DFT results

formula; space group; system; theory; remark; result
Ca2Si3C; R32; neutral Ca vacancy (next to 2 C, 6 Ca and 12 Si), 24-atom cell, from the pure elements; DFT-LDA; doubtful: it includes the strain energy of another functional's geometry; formation energy E_f 2.59 eV
W3GeSi5; No. 42; indium incorporated on the silicon sublattice (InSi) (next to 3 Ge, 2 Si and 5 W), site fraction 1/15; GGA-PBEsol; -; ΔE_sub 2.31 eV
YTaGa6; I4mm; (100) surface, 10.0 Å film; GGA-PBE; -; E_vac − E_F 3.94 eV
(001) calcium acetylide surface; No. 139; 9.5 Å slab; r²SCAN; -; surface formation energy 0.71 J m⁻²
rock-salt LaTe; Fm-3m; (001) surface, 9.7 Å film; RPBE; doubtful: it includes the strain energy of another functional's geometry; surface formation energy 0.25 J m⁻²
(10-10) samarium monotelluride surface; No. 194; 3.8 Å slab; DFT-LDA; -; E_vac − E_F 3.63 eV
ZrTiSi2Ge2; No. 3; -; PET-OMat-S (machine-learned potential); -; average volume per atom 16.5 Å3/atom
(100) rutile tungsten dioxide surface; No. 136; 9.9 Å slab; DFT-LDA; -; average DOS within approximately ±0.2 eV of the Fermi level 0.363 states/eV per atom
zirconium dioxide; -; film with its surfaces parallel to the (001) planes, slab thickness of about 8 Å; GGA-PBE; -; conduction band minimum below the vacuum level 2.34 eV
aluminium oxychloride; No. 59; nanosheet, 2-layer; DFT-LDA; -; conduction band minimum below the vacuum level 2.45 eV
(110) MoNiSi surface; No. 216; 7.8 Å slab; BLYP; -; E_vac − E_F 4.07 eV
RuIrO4; No. 65; nitrogen incorporated on the oxygen sublattice (NO) (next to 2 Ir and 1 Ru), -1.5% biaxial strain in the (100) plane ({110} in the parent tetragonal cell), 1/16 doping; r²SCAN; -; average DOS within approximately ±0.4 eV of the Fermi level 0.438 states/eV per atom
Ta3CrTe7Se; -; nanosheet; r²SCAN; -; net magnetization 0.12 μB per atom
Al8P3As2Sb3; P3m1; neutral Sb-on-Al antisite (next to 1 As and 3 Sb), 48-atom cell, from the pure elements; GGA-PBE; -; formation energy E_f 1.81 eV
ScAl3O6; No. 146; -; GGA-PBEsol; -; electron band mass 2.44 m_0
(110) Ti2HgSn surface; No. 47; 9.7 Å slab; GGA-PBEsol; -; surface formation energy 1.22 J m⁻²